Computed values

[harmonic transition-state theory on rev-vdW-DF2] the reaction CN* → C* + N* on Si-terminated tetragonal WSi2(112) (remark: this method missed its lab check on barriers; the surface itself rearranges; a much lower path may exist): base-10 logarithm of the per-site reverse rate constant in s⁻¹ at 300 °C and unit coverages = -7.1
[harmonic transition-state theory on r2SCAN+rVV10//rev-vdW-DF2] MoSi2(10-11) surface reaction SiHBr3* → SiBr3* + H* (hexagonal crystal structure, Si-terminated slab) (remark: the same calculation in rev-vdW-DF2 missed its lab check on barriers; the surface itself rearranges; DFT didn't follow the whole path): base-10 logarithm of the per-site reverse rate constant in s⁻¹ at 300 °C and unit coverages = 2.1